- clean bixbyite In2O3(111) surface, surface In atom (bonded to 5 O; 0.9 Å below the surface's top heavy atom; one of 12 alike): PBEsol ΔSCF on r2SCAN+rVV10 geometries (remark: its calibration, in a metal, may not carry over) In 3d5/2 CEBE (vs. vacuum, calibrated to one measured line) 449.50 eV